{"compound": "SrPbHf2O6", "space_group": "Imm2", "method": "HSE06", "photon energy at which the absorption coefficient reaches 10 μm⁻¹ [eV]": 5.072, "589 nm reflectivity [%]": 13.82, "n(589 nm)": 2.183, "extinction coefficient κ (λ = 589 nm)": 0.000, "n(193 nm)": 2.834, "extinction coefficient κ (λ = 193 nm)": 1.192}
{"compound": "hexagonal NaGaAsH", "space_group": "P63mc, no. 186", "method": "DSH", "photon energy at which the absorption coefficient reaches 10 μm⁻¹ [eV]": 3.117, "589 nm reflectivity [%]": 22.09, "n(589 nm)": 2.774, "extinction coefficient κ (λ = 589 nm)": 0.000, "n(193 nm)": 1.832, "extinction coefficient κ (λ = 193 nm)": 1.839}